Calculated properties

formula & space group & system & theory & remark & result \\
\hline
gas-phase reaction between HfF$_{4}$ and GeH$_{3}$ yielding HfF$_{3}$ and GeH$_{3}$F by abstraction & - & - & ωB97M-V//ωB97X-D3(BJ) & this method missed its lab check on transition metals' reaction enthalpies; strong spin-orbit coupling is left out & enthalpy change of the reaction at 298 K 131.9 kJ/mol; ΔG$_{r}$ at 1 bar and 100 °C 127.0 kJ/mol; ΔG$_{r}$ at 1 bar and 200 °C 126.3 kJ/mol; ΔG$_{r}$ at 1 bar and 300 °C 125.7 kJ/mol; ΔG$_{r}$ at 1 bar and 400 °C 125.3 kJ/mol \\
germanium & - & C–vacancy pair (CGe–VGe), at the measured lattice, charge -3, spin 1/2, about Cs symmetry, nucleus: Ge with 4 Ge at 2.45 Å, 6.43 Å from the atom with the most spin, mean of 3 alike & PBEsol on HSE06 geometries & - & integrated spin magnetization in the atom's Voronoi volume 0.010 electrons \\
surface reaction SiH$_{3}$Cl* → SiH$_{2}$Cl* + H* on CoSi (100), Co/Si-terminated, carrying 1.9 Cp per nm² beforehand & - & slab cell with a surface area of 1.56 nm² & harmonic transition-state theory on rev-vdW-DF2 & this method missed its lab check on clean surfaces' barriers & common logarithm of the rate constant of the back reaction in s⁻¹ per site, at 300 °C and unit coverages 7.9; log10 of the unblocked reaction probability per gas-surface encounter at 300 °C (no blocking by the layer) 0.0 \\
H interstitial in amorphous In-Mg-O (In:Mg = 5:1) & - & 145-atom supercell, sample 4 & hybrid DFT (HSE06) & a learned potential made the glass; not checked against measurements; the RPA puts such levels lower in energy & E$_{c}$ − E(+1/-1) between the ground-state sites of the two charge states (q = -1: hydride only) -1.18 eV; E$_{C}$ − ε(+1/-1) with each charge state at its lowest-energy site -0.77 eV \\
low-cristobalite SiO$_{2}$(101) (single-silanol coverage: 4.9 nm⁻²) & - & band of the O-H stretch of weakly hydrogen-bonded OH bonded to Si (the lower in wavenumber of 2 such; one mode per cell) at the reacting site after the step O-MoOCl3* + H2O → O-MoOCl2(OH)* + HCl (earlier: MoOCl4 binds at O-H and loses Cl as HCl), 1.6 nm² per periodic cell & rev-vdW-DF2 & the product may have lower forms & mean length of the bonds involved in the stretch 0.980 angstrom \\
NbC & Fm-3m & dissolved Ge, rich limits set by the pure elements or spontaneous vacancies, ignoring other compounds & optB86b-vdW on r2SCAN geometries & the same calculation in r2SCAN missed its lab check; this route is in doubt & equilibrium activation energy Q for diffusion via Nb vacancies in the Nb-rich limit, measured from its lowest-energy site 7.84 eV; Nb-rich equilibrium activation enthalpy of diffusion via V_C, with its most stable site as the zero of energy 3.37 eV; C-rich equilibrium activation enthalpy of diffusion via V_Nb, with its most stable site as the zero of energy 7.71 eV; equilibrium activation energy Q for diffusion via C vacancies in the C-rich limit, measured from its lowest-energy site 3.75 eV \\
barium- and tungsten-codoped HfO$_{2}$, space group Pbcn (No. 60), cation-site fractions 3.12% Ba and 3.12% W & - & fully relaxed, single Hf$_{30}$BaWO$_{64}$ SQS & r2SCAN+rVV10 & not checked against measurements & calculated electronic band gap (counting any defect levels) 3.23 eV \\
C on Hf's site near the interface of amorphous HfO2 on amorphous SiO2 & - & 0.1 Å into the amorphous SiO2 from interface 2, at a site bonded to 7 O & TASK & one site in one model; includes a wider rearrangement of the stack; not converged with the cell's size; the same calculation in HSE06 missed its lab check & E(0/-2) − E$_{V}$, with E$_{V}$ of amorphous HfO$_{2}$ 3.31 eV; E(-2/-4) − E$_{V}$, with E$_{V}$ of amorphous HfO$_{2}$ 4.40 eV \\
Mn-doped ZnO (P63mc, 1.39% of Zn sites substituted, 5.9×10²⁰ cm⁻³) & - & periodic charge-neutral doping, pristine r2SCAN lattice constants, SOC not included & LAK on r2SCAN geometries & not checked against measurements & calculated mean energy of the second-lowest majority-spin Mn d level in the gap above the valence band edge 0.83 eV; calculated bottom of the second-lowest majority-spin Mn d level in the gap (above the valence band edge) 0.81 eV; calculated top of the second-lowest majority-spin Mn d level in the gap (above the valence band edge) 0.85 eV; occupation of the second-lowest Mn d gap level in the majority-spin channel 100 %; share on Mn of the second-lowest majority-spin Mn d level in the gap 67 % \\
(Pb, F) co-doped anatase TiO$_{2}$ (1 Pb_Ti + 2 F_O in 16 f.u.) & - & most stable ordering identified (P$\bar{4}$m2), optimized at zero stress, undistorted anatase axes labeled so that a ≤ b, single-domain state at 0 K and fixed strain & r2SCAN+rVV10 with PBEsol's Born charges and ε∞ & this method missed its lab check & relative permittivity ε$_{r}$ in the b direction from the D–E chord between ±1 MV/cm 49.3; P(1 MV/cm) − P(0) along b 4.28 μC cm⁻²; ESD at 1 MV/cm along b 2.13 J/cm³ \\
bare GaN(10-10) & - & O atom (bonded to C, and to Ga of the surface) of intact adsorbed acetylacetone (enol), coverage 1.01 per nm² & r2SCAN on r2SCAN+rVV10 geometries & at best metastable, as a reacted form is lower & Q$_{Bader}$ of O (ground state) -1.24 e; final-state Bader charge of O, including the core-hole charge -0.73 e; Bader electrons gained by the adsorbate upon core-hole creation (overestimates the charge transfer) 0.29 \\
pristine monoclinic HfO$_{2}$($\bar{1}$11) & - & Sn atom (in C6H18N3Sn; bonded to 3 N, and to 2 O of the surface) of the adsorbed product of the step Sn(NMe2)4 → Sn(NMe2)3* + NMe2*, surface concentration Γ = 0.76 nm⁻² & r2SCAN ΔSCF on r2SCAN+rVV10 geometries & not checked against measurements; the product may have lower forms & ΔE$_{B}$(Sn 3d5/2) relative to Sn bonded to 4 N in gas-phase TDMASn 0.62 eV; initial-state part of the Sn 3d5/2 shift (relative to Sn bonded to 4 N in gaseous Sn(NMe2)4) 1.68 eV; final-state (screening) part of the Sn 3d5/2 shift (relative to Sn bonded to 4 N in gaseous Sn(NMe2)4) -1.06 eV \\
electron-impact fragmentation of BH$_{2}$(NiPr$_{2}$) gas into the cation BH(NiPr$_{2}$)⁺ and the atomic anion H⁻ & - & - & ωB97M-V//ωB97X-D3(BJ) & not checked against measurements & thermochemical threshold at 0 K 9.48 eV \\
S(O)$_{2}$(OH)(OOH) + SiH(OSiH$_{3}$)$_{3}$ → H$_{2}$SO$_{4}$ + Si(OH)(OSiH$_{3}$)$_{3}$ (in water) & - & purely implicit solvation in pure water, undissociated molecules at 1 M & DLPNO-CCSD(T)/CBS//B3LYP-D4 plus ωB97M-V/SMD solvation & checked against only a few measurements & reaction free energy at 25 °C -474.5 kJ/mol \\
Ge-Ge bond oxidation by ClO⁻ in water (Ge cluster model GeH$_{2}$(OH)-GeH$_{3}$) & - & 3 extra explicit H2O, [etchant] = 1 M, multistep oxidation pathway & PBE0-D3(BJ)/SMD//B3LYP-D4 & this method missed its lab check; no saddle was found, so a constrained structure stands in for it; in ωB97M-V/SMD it lies below a neighboring minimum, so is no barrier from that side & ΔG$_{TS1}$ relative to the sum of the isolated reactants (Ge–O bond making, T = 25 °C) 32.7 kJ/mol \\
amorphous Ga$_{2}$O$_{3}$ & - & O atom (bonded to 3 Ga; 2.82 Å from the defect) at interstitial H (charge +1; as a hydroxyl; nearest metals Ga at 2.4 Å, Ga at 2.5 Å, Ga at 2.8 Å, Ga at 3.0 Å and Ga at 3.1 Å) & DFT (r2SCAN) & such values missed their lab check; a learned potential made the glass; includes a lasting rearrangement of the glass & C_Q (e²qQ/h) of ¹⁷O 5.17 MHz; asymmetry parameter of the nuclear quadrupole interaction 0.43 \\
orthorhombic Rh$_{2}$Si & Pnma & mode I cleavage on (100), Co$_{2}$Si structure, setting with c > a > b, interlayer spacing 0.72 Å at the cut, Rh termination on both surfaces & r2SCAN+rVV10 on r2SCAN geometries & not checked against measurements & work of cleavage into two relaxed (1×1) surfaces 5.23 J m⁻²; rigid decohesion energy (sum over both surfaces, no relaxation) 5.73 J m⁻²; ideal cleavage strength (rigid separation, estimated at the opening where the r2SCAN stress peaks) 31.8 GPa \\
a-InGaO (In:Ga = 1:2) & - & O atom (of a hydroxyl; neighbours Ga at 1.90 Å (which has 4 O), Ga at 1.95 Å (5 O); H at 1.002 Å; 1.0 Å from the defect) at interstitial H (charge +1; as a hydroxyl; nearest metals Ga at 2.2 Å, Ga at 2.4 Å, Ga at 2.5 Å, In at 2.9 Å and Ga at 3.3 Å) & DFT (r2SCAN) & not checked against measurements; a learned potential made the glass; without the cell's charged background, about 0.2 eV higher per unit of positive charge; with the core hole its sign may differ & O 1s XPS binding energy shift (initial-state approximation) referenced to the mean of all O sites in the defect-free film 0.75 eV; initial-state oxygen 1s core-electron binding energy minus that of the same atom without the defect 0.86 eV \\
C & Fd-3m & Ge on C's site next to Mg on C's site, charge -1, spin 1/2, about Cs symmetry, nucleus: Mg with 9 C at 1.81 to 2.22 Å and 1 Ge at 2.25 Å, part of the defect, 1.81 Å from the atom with the most spin & DD-PBE0 on HSE06 geometries & the isotropic part lacks core polarization & isotropic hyperfine constant a(²⁵Mg) 4.49 MHz; axial component b of the ²⁵Mg hyperfine tensor (A$_{∥}$ = A$_{iso}$ + 2b) -1.82 MHz \\
initially bare amorphous InGaZnO4, then modified (O replaced by 2 F: 7.7 per nm²) & - & recoil ejection of ZnF from the surface, kick along the outward normal to the group ZnF as a whole with ligands that it shared with its neighbours, which has 1 Zn-O, 3 Zn-F and 1 F-Ga bonds to the surface and whose Zn lies 1.01 Å below the highest atom, 1.16 nm² cell at 0 K & DFT (r2SCAN) & a learned potential made the glass; on a coarse k-mesh that may miss the band edges & calculated band gap E$_{g}$ of the slab prior to recoil 2.06 eV \\
AlN(10$\bar{1}$0) surface with every topmost Al capped by one NH$_{2}$ and every topmost N by one H & - & surface Al atom (bonded to 3 N, and to F of the adsorbate; 1.8 Å below the adsorbate-free surface's top heavy atom) beside reacted WF6 (split into F5H2NW (with NH2 from the slab, on N) and F (on Al)), surface concentration Γ = 1.08 nm⁻² & HSE06 ΔSCF on r2SCAN+rVV10 geometries & its lab check passed, but had no case like this; its calibration, in a metal, may not carry over; other products may be lower & Al 2p3/2 core-level binding energy (CLBE, from the surface's pre-adsorption vacuum level, aligned to one measured peak) 77.72 eV \\
product complex of the gas-phase abstraction Ru(Me-amd)2(CO)2 + OH → Ru(CH3NC(CH2)NCH3)(Me-amd)(CO)2 + H2O & - & doublet; Me-amd: N,N'-dimethylacetamidinate & ωB97M-V//ωB97X-D3(BJ) & not checked against measurements & H − H(separated reactants) at 298 K -111.5 kJ/mol \\
V_Ga(H)_2 defect near the interface of an Al$_{2}$O$_{3}$ overlayer on GaN(0001) & - & 3.4 Å deep in GaN, interface 1, Ga-face (0001) GaN/Al$_{2}$O$_{3}$ & hybrid DFT (HSE06) & one site in one model & spin-only total magnetic moment of the supercell, charge state +1 0.00 Bohr magnetons \\
(0001)-oriented β-Si$_{3}$N$_{4}$ covered by NH$_{2}$ and NH species at respective areal densities of 6.0 and 6.0 per nm² & - & etch step (*N)2(*NH)Si(OCH3) + H2O(g) → (*N)2(*NH)Si(OH) + CH3OH(g) (H2O replacing OCH3), A$_{cell}$ = 1.50 nm² & r2SCAN+rVV10 & - & E$_{HOMO}$ of the reacted slab (E$_{vac}$ = 0, any gas product removed) -4.49 eV; vacuum-referenced energy of the slab's lowest unoccupied state after reaction and desorption of any volatile product -0.58 eV; outward surface dipole change per cell from before to after the step, with any gas-phase product removed -0.16 e Å \\
substrate-free film of 6 cation layers cut parallel to (001) from crystalline TiO$_{2}$ of the α-PbO$_{2}$ structure type (Pbcn) & - & planes indexed in a 4.5 × 5.5 × 4.9 Å lattice, (2×1) surface mesh, loading of 5 H$_{2}$O/50 Å² on each face & r2SCAN on r2SCAN+rVV10 geometries & not checked against measurements; these methods wrongly put other TiO2 phases below rutile & energy above the bulk rutile polymorph (P42/mnm) plus free H$_{2}$O at 0 K -143.2 meV per cation; E$_{rel}$ of the parent bulk (ref. bulk rutile, P42/mnm) -19.5 meV per cation \\
single interstitial Ru atom in a-As$_{2}$Se$_{3}$ & - & net charge +4, mean of per-cell minimum-energy sites & DFT (r2SCAN) & a learned potential made the glass; the guest binds to a flaw of the glass in some cells & QTAIM charge of Ru 0.36 e; total magnetic moment 0.0 Bohr magnetons \\
hydrogen-free a-SiOC containing 9 at.% carbon (Si$_{42}$C$_{10}$O$_{64}$ cell) & - & reaction Si-C + H2S → Si-SH + H-C of one molecule with one Si-C bond, at one 1.94 Å bond picked for a low transition state, with the attacked Si bonded to 3 O and 1 C, and the leaving C to 4 Si at angles of 106°, 110° and 114° to the bond, before the molecule comes & r2SCAN+rVV10 & the glass is a bond-switching model & Bader charge on the attacked Si atom 3.09 e; Bader effective charge of the departing C atom -2.74 e \\
gaseous TeMePh & - & name: methyl(phenyl)tellurium & G0W0@ωB97X-D3(BJ)//ωB97X-D3(BJ) & not checked against measurements & ionisation energy of occupied level 14, counted from the highest, degenerate levels grouped 17.0 eV; ionisation energy of occupied level 15, counted from the highest, degenerate levels grouped 18.4 eV; ionisation energy of occupied level 16, counted from the highest, degenerate levels grouped 19.6 eV; ionisation energy of occupied level 17, counted from the highest, degenerate levels grouped 19.8 eV; ionisation energy of occupied level 18, counted from the highest, degenerate levels grouped 22.9 eV; ionisation energy of occupied level 19, counted from the highest, degenerate levels grouped 23.6 eV \\
amorphous indium gallium zinc oxide with an atomic ratio of In:Ga:Zn = 1:1:4 & - & O atom (neighbours Ga at 1.82 Å (which has 5 O), Zn at 1.91 Å (4 O), In at 2.10 Å (6 O)), quenched, defect-free, sample ID 6, 1 eV broadening applied, energy calibrant: measured ZnO peak & r2SCAN with a full core hole & not checked against measurements; a learned potential made the glass & cross section at the 1st of 3 maxima in the O K-edge NEXAFS spectrum 0.99 Mb; X-ray absorption cross-section σ at the 2nd of 3 O K-edge peaks 0.74 Mb; peak absorption cross section σ$_{peak}$ at the oxygen K edge (3rd peak out of 3) 0.44 Mb \\
gaseous Cr(C2H4)(CO)5⁻ & - & doublet, in loosely held pieces, anion of: pentacarbonyl(ethylene)chromium & ωB97X-D3(BJ) & - & Cr Hirshfeld charge 0.14 e; spin population (Hirshfeld) of the chromium atom 0.30 \\
amorphous indium gallium zinc oxide with an atomic ratio of In:Ga:Zn = 3:2:1 & - & In atom (bonded to 6 O; 2.92 Å from the defect) at interstitial H (charge -1; as H on metal; nearest metals Ga at 1.7 Å, Zn at 1.7 Å, Ga at 2.4 Å, In at 2.9 Å and In at 2.9 Å) & HSE06 on r2SCAN geometries & such values missed their lab check, which had only other elements; a learned potential made the glass; usually not the lowest form at this charge & ¹¹⁵In quadrupolar coupling constant C_Q 200 MHz \\
first transition state in the aqueous cleavage of the Si-C bond of SiF3-CH2SiH3 (a cluster model of SiC or SiCO) by water (helped by ethylenediamine) & - & 3 further explicit waters, etchant at 1 mol/L, associative path; at this point: Si-O forms and H transfer & ωB97M-V/SMD//B3LYP-D4 & - & Si-C Wiberg bond order (bond to the leaving group) 0.83; intrinsic atomic orbital partial charge on the central silicon atom 2.00 e; charge of the departing C atom in the intrinsic atomic orbital basis -1.15 e; Wiberg index of the developing Si···O bond 0.07 \\